Simulation summary

| Crystal | Space group | Method | EFG V_zz (Hg) [×10²¹ V/m²] | Mercury electric field gradient (EFG) asymmetry parameter | Magnitude of the Hg quadrupole coupling constant [MHz] | Highest zero-field quadrupole resonance frequency of the Hg nuclei [MHz] |
|---|---|---|---|---|---|---|
| Ba2HgCrO6 | P-1 | r²SCAN | -78.2 | 0.08 | 732 | 366 |